DFT results

At the SevenNet-l3i5+D3(BJ) (machine-learned potential) level, BaSrTiSnO6 (I-4) (remark: doubtful: the cell and its end members may not have kept one structure) shows an energy of mixing from Sr2TiSnO6 and Ba2TiSnO6 in the I4/m structure of 11.00 meV/atom.